Calculations on LaNi4Ge [Cmmm] with r²SCAN yield a modulus of rigidity of 54 GPa and a Young's modulus E of 144 GPa.

Calculations on FeBiSb14Te24 [Cm] with r2SCAN+rVV10 yield a modulus of rigidity of 19 GPa and a Young's modulus E of 47 GPa.

With r2SCAN+rVV10, we obtain for BaSb2O7B2 [P63/m] a modulus of rigidity of 18 GPa and a Young's modulus E of 49 GPa.

Calculations on Zr4BeN2 [Cmcm] with r²SCAN yield a modulus of rigidity of 115 GPa and a Young's modulus E of 283 GPa.

Calculations on Ca7Sc16RhSe32 [C2/m] with r²SCAN yield a modulus of rigidity of 28 GPa and a Young's modulus E of 71 GPa.

With r²SCAN, we obtain for InTi4C2 [Cmcm] a modulus of rigidity of 104 GPa and a Young's modulus E of 257 GPa.

Calculations on TiY2N [Immm] with r2SCAN+rVV10 yield a modulus of rigidity of 50 GPa and a Young's modulus E of 125 GPa.

Calculations on CuVO7Se2 [P21/c] with r2SCAN+U+rVV10 yield a modulus of rigidity of 26 GPa and a Young's modulus E of 65 GPa.

With r²SCAN, we obtain for W2InCuO8 [C2/c] a modulus of rigidity of 53 GPa and a Young's modulus E of 140 GPa.

With r²SCAN, we obtain for Ru7Mo [P-6m2] a modulus of rigidity of 196 GPa and a Young's modulus E of 490 GPa.

With r²SCAN, we obtain for Sn7Fe5 [I4mm] a modulus of rigidity of 40 GPa and a Young's modulus E of 99 GPa.

Calculations on Ga4SbAs3 [P-43m] with r2SCAN+rVV10 yield a modulus of rigidity of 43 GPa and a Young's modulus E of 107 GPa.

With r²SCAN, we obtain for Bi4Ag3La3 [I-43d] a modulus of rigidity of 33 GPa and a Young's modulus E of 84 GPa.

With r2SCAN+rVV10, we obtain for HfTi4Te10 [C2/m] a modulus of rigidity of 20 GPa and a Young's modulus E of 50 GPa.

Calculations on BiSiTe3 [P-31m] with r2SCAN+rVV10 yield a modulus of rigidity of 13 GPa and a Young's modulus E of 32 GPa.

Calculations on rock-salt ScSe with r2SCAN+rVV10 yield a modulus of rigidity of 46 GPa and a Young's modulus E of 118 GPa.